- alpha-Al2O3 (R-3c), Si on Al's site next to interstitial H, charge +1, spin 1/2, about C1 symmetry: HSE06 hybrid DFT (remark: this charge is never the stable one) total spin population on the Al atoms 0.01 electrons, total spin population on the H atoms 0.66 electrons, total spin population on the O atoms 0.32 electrons, total spin population on the Si atoms 0.00 electrons
- wurtzite AlN (P6$_{3}$mc, No. 186), N vacancy (V$_{N}$), charge state +2, total spin 1/2, approximate point group C3v: PBEsol on HSE06 geometries total spin population on the Al atoms 0.70 electrons, total spin population on the N atoms 0.29 electrons
- m-HfO$_{2}$, Al incorporated on the Hf sublattice (Al$_{Hf}$), 0 charge state, S = 1/2, symmetry close to C1: HSE06 hybrid DFT (remark: a lower, rearranged state exists) total spin population on the Al atoms -0.01 electrons, total spin population on the Hf atoms -0.02 electrons, total spin population on the O atoms 1.03 electrons
- diamond cubic Si (Fd-3m), Al on Si's site next to In on Si's site, charge -1, spin 1/2, about C3v symmetry: DD-PBE0 on HSE06 geometries total spin population on the Al atoms 0.26 electrons, total spin population on the In atoms 0.23 electrons, total spin population on the Si atoms 0.51 electrons
- alpha-quartz SiO2 (P3221), Al on Si's site next to B on Si's site, charge -1, spin 1/2, about C1 symmetry: r2SCAN on HSE06 geometries (remark: HSE06, which gave the structure, may spread the hole too far) total spin population on the Al atoms -0.01 electrons, total spin population on the B atoms -0.02 electrons, total spin population on the O atoms 1.02 electrons, total spin population on the Si atoms 0.00 electrons
- InGaZnO$_{4}$ (P2/m, No. 10), vacancy–Al defect pair (V$_{In}$–Al$_{Zn}$), Ga/Zn row ordering, q = -1, S = 1/2, In site with 6 O neighbors at 2.19 Å on average, near-Cs symmetry: r2SCAN on HSE06 geometries total spin population on the Al atoms 0.00 electrons, total spin population on the Ga atoms 0.00 electrons, total spin population on the In atoms -0.01 electrons, total spin population on the O atoms 0.99 electrons, total spin population on the Zn atoms 0.03 electrons